4H-silicon carbide, Fe_C defect, 4H, C(k) site, q = +2, 2 unpaired electrons, off-center Fe by PBEsol (partly with r2SCAN force constants) + T-matrix (remark: not checked against measurements; the defect's scattering is probably a little low; a weak resonance can come from the cell's size; leaves out scattering by the defect's spin or reorientation; from a small supercell, whose images affect the defect strongly; rough, as it relaxed to another structure than r2SCAN's; that move may be an artifact of one k-point; sensitive to a small gap between the defect's levels) -> resonant frequency of phonon–defect scattering 3.5 THz
C (Fd-3m), S on C's site, charge +2 by r2SCAN + T-matrix (remark: not checked against measurements) -> resonant frequency of phonon–defect scattering 14 THz